First-principles data

ordered Mg0.125Cd0.25Zn0.625Se (#156) by PET-OMat-S+D3(BJ) (machine-learned potential) (remark: without LO-TO splitting) → top zone-centre optical mode 322 cm^-1
ordered Cs0.5K0.5Br (#225) by DFT (PBEsol) → electron effective mass m* 0.31 m_e
SbS2 (#12), +0.5% equibiaxial strain in (001) by r2SCAN+D3(BJ) → volume per atom 23.4 Å3/atom
Al2Pt2RuCoTi2 (#21) by PET-OMat-S (machine-learned potential) (remark: doubtful: it relaxed to a cell whose proportions differ from the given one's by over 8%) → G_H 73.02 GPa, Young's modulus E in the Hill approximation 194.0 GPa, highest Γ-point phonon frequency of the simulation cell 370.1 cm^-1, formation energy referenced to the I-4m2 phases of TiCoPtAl and TiRuPtAl 4.321 meV atom⁻¹, Poisson's ratio (Hill) 0.328, longitudinal acoustic velocity (polycrystalline average) 5.300 km s⁻¹
Sn2Pt3Sr (#191) by HSE06 hybrid DFT → volume per atom 21.2 Å3/atom
AlZnTi (#187) by DFT (PBEsol) → volume per atom 15.1 Å3/atom
Sn4Pt3Pd (#6) by DFT-LDA (remark: doubtful: it includes the strain energy of another functional's geometry) → formation enthalpy -0.51 eV/atom
Cu3Ti (#59), -0.5% [100] uniaxial strain by EAM (force field) → strain-induced change in total energy 0.179 meV atom⁻¹, uniaxial stress (+ tensile, − compressive) -0.906 GPa
GaHfCa (#129) by r2SCAN meta-GGA → basal-plane ρ_e-ph at 300 K 44.26 micro-ohm cm, c-axis electron-phonon resistivity at 300 K 220.2 micro-ohm cm, electron-phonon coupling strength λ 0.435, electron mean free path at 300 K 3.944 nm
Nb2Ni (I4/mcm), +0.8% biaxial strain in the (100) plane by HSE06 hybrid DFT → density of states N(E) averaged over approximately E_F ± 0.2 eV 0.860 states/eV per atom, strain-induced change in total energy 1.622 meV atom⁻¹, average in-plane normal stress (+ tensile, − compressive) 2.064 GPa
NiAs-type niobium monosulfide by BLYP (remark: without LO-TO splitting) → top zone-centre optical mode 347 cm^-1
Bi2SnCd (#122) by r2SCAN meta-GGA → volume per atom 38.2 Å3/atom
yttrium oxyorthogermanate (Y2GeO5) (#36), +1% equibiaxial strain in (001) by r2SCAN meta-GGA → strain-induced change in total energy 1.997 meV atom⁻¹, average in-plane normal stress (+ tensile, − compressive) 2.345 GPa
CuCdLa2Si2 (#187) by r2SCAN meta-GGA (remark: doubtful: two programs disagree under PBEsol) → intraband plasma frequency ω_p (E ∥ c) 1.539 eV
Y2SSe2 (Immm) by DFT (PBEsol) → polycrystalline shear wave velocity 2.387 km s⁻¹, elastic-constant Debye temperature T_D 264.1 K
GaFe2 (#140) by WC (remark: doubtful: it includes the strain energy of another functional's geometry) → formation enthalpy 0.12 eV/atom